DFT results

crystal	space group	system	theory	result
Ti3Se4	P63/m	I substituting for Se (4-fold site), 1 in 16	GFN1-xTB (tight binding)	density of states N(E) averaged over approximately EF ± 0.4 eV 2.911 states/eV per atom
Y2Si2O7	P21/m	bromine at the oxygen position (site 3 of 5), 1 in 28	rMS-RPBEl	calculated largest gap near EF 2.995 eV; calculated gap between the highest occupied and lowest unoccupied levels 1.366 eV
LaNiSiN	P4/nmm	(100) surface, 7.6 Å film	PBEsol	density of states N(E) averaged over approximately EF ± 0.2 eV 0.588 states/eV per atom
Hf3N4	R-3m	(11-20)-oriented surface, 8.5 Å film	r2SCAN	electron affinity (EA) 2.3 eV